## TbHoCl6 (space group C2)
r2SCAN+rVV10 results
remark: 4f levels left out
calculated band gap: 5.1 eV